Calculated properties

formula & symmetry & system & theory & remark & result \\
\hline
monoclinic MoMg3N4 & #12 & neutral missing Mg atom (site 2 of 2), 48 atoms/cell & DD-r2SCANH & - & calculated maximum bandgap in the neighbourhood of the Fermi energy 2.088 eV; calculated E_gap (HOMO-LUMO) 0.774 eV; cell spin magnetic moment 2 Bohr magnetons; maximum local spin moment 0.522 Bohr magnetons \\
alpha-Gd2S3 & - & As atom occupying a S lattice site (site 3 of 3), 1 in every 24 substituted & DFT-r2SCAN & doubtful: it includes the strain energy of another functional's geometry & substitution energy 2.86 eV \\
Cu3AsSe4 & P-43m & - & SevenNet-0 (machine-learned potential) & - & compression modulus 56 GPa \\
hexagonal AlYMg & #189 & (10-10) surface, slab thickness = 19.0 Å & DFT-PBEsol & - & E_vac − E_F 3.32 eV \\